[DFT-PBEsol] Cu2ZnSiSe4 (Pmn21), Cd substituting for Zn, 25% Cd: theoretical widest gap near the Fermi level = 0.454 eV, theoretical gap between filled and empty levels = 0.454 eV [lab value: undoped Cu2ZnSiSe4 (wurtz-stannite, Pmn21): band gap = 2.2 eV (300 K, indirect)]
[DFT (LDA)] BSe (Fmm2), sheet, 2 layers (remark: doubtful: the result may owe much to the strain of another method's geometry): hole mass (harmonic mean over directions) = 6.031 m_e
[DFT-r2SCAN] GdAl2Si2 (P-3m1): density of states within about 0.4 eV of the Fermi level = 0.310 states/eV per atom, spin polarisation near the Fermi level = 1.47 %, largest spin moment on one atom = 6.847 μB
[DFT-PBEsol] Co2 Ni1 Pd5 (P2/m): mean distance from Ni to its 12 nearest neighbours = 2.681 Å, mean distance from Pd to its 12 nearest neighbours = 2.661 Å
[DFT-PBEsol] La3Cu2Zn (P4/mmm) (remark: without LO-TO splitting): top optical phonon = 127 cm⁻¹
[DFT-r2SCAN] SnSi4 (I-4m2), neutral Si-on-Sn antisite, 30-atom cell: mean outward shift of the defect site's first shell of neighbours = -0.178 Å, largest shift of a host atom = 0.194 Å
[WC] Ag1 Cu1 In1 Y1 (F-43m) (remark: doubtful: it includes the strain energy of another functional's geometry): energy of formation = -0.35 eV per atom
[TASK] Ce1 Ir2 Sn2 (P4/nmm): net moment = 0.19 μB per atom
[MS1] Sc5Si3 (P63/mcm): density of states within about 0.4 eV of the Fermi level = 0.570 states/eV per atom
[DFT-PBEsol] Ga1 Hf1 Rh2 (P4/mmm), Au_{Rh} center, 1 in 16: density of states within about 0.4 eV of the Fermi level = 0.535 states/eV per atom
[DFT-r2SCAN] Ag2 Au1 In1 (I-4m2): density of states within about 0.2 eV of the Fermi level = 0.273 states/eV per atom, mean Fermi velocity = 13.57 10⁵ m/s
[DFT-PBEsol] Al1 C1 Ti3 (R-3m), Pb_{Ti} center, 1 in 21: substitution energy = 4.79 eV
[PBEsol+SOC] DyAu2In (Fm-3m), (110) surface, 4.9 Å film: work function = 3.63 eV
[DFT-r2SCAN] F6 K2 Na1 Zn1 (Fm-3m), (110) surface plane, 11.7 Å film: mean distance to the nearest neighbour = 2.124 Å, distance between the film's outermost nuclei = 11.07 Å, shortest distance between two atoms = 1.878 Å
[DFT-r2SCAN] Ba1 F1 Mg1 P1 (P4/nmm), V_{P}⁰ center, 64-atom cell (remark: doubtful: the moment doesn't fit the electron count, so bands are partly filled on this k-mesh): theoretical widest gap near the Fermi level = 1.469 eV, theoretical gap between filled and empty levels = 0.000 eV
[TM] FGT (P6₃/mmc): theoretical band gap = 0.00 eV
[DFT-r2SCAN] Mg4La2PtPd (Amm2), (010) surface, 4.3 Å film: surface energy = 0.88 J/m²
[r2SCAN+rVV10] S8 Sn3 Ti1 (P3m1), I_{S} center (site 7 of 8), 1 in 24 (remark: doubtful): net spin moment of the cell = 0.350 μB, largest spin moment on one atom = 0.085 μB
[DFT-HSE06] Ba4 Bi1 I5 (Immm), (100) surface plane, 10.3 Å film: theoretical smallest direct gap = 1.448 eV
[DFT-r2SCAN] palladium silicide (Fm-3m), As_{Si} center, 1 in 8: substitution energy = 0.97 eV
[rev-vdW-DF2] Pd2 Si2 Zr1 (Cmc2₁), (010) surface plane, 16.8 Å film (remark: doubtful: it includes the strain energy of another functional's geometry): surface energy = 2.09 J/m²
[DFT-r2SCAN] Cr2 V3 (I4/mmm): lattice constant a = 2.910 Å, lattice constant c = 14.62 Å
[SevenNet-l3i5 (machine-learned potential)] gallium tantalate (Cmmm), F_{O} center (next to 1 Ga and 2 Ta), 1 in 16: substitution energy = -0.16 eV
[DFT-r2SCAN] Hf2 Pd9 Sn1 (P4/mmm): density of states within about 0.4 eV of the Fermi level = 0.160 states/eV per atom